Ba2GaAl (R3m)
functional: r2SCAN
remark: doubtful
density of states within about 0.2 eV of the Fermi level: 0.462 states/eV per atom
mean Fermi velocity: 2.584 10⁵ m/s

Sn2SSeTe2 (P3m1), -1% biaxial strain in the (0001) plane
functional: optB86b-vdW
density of states within about 0.2 eV of the Fermi level: 0.363 states/eV per atom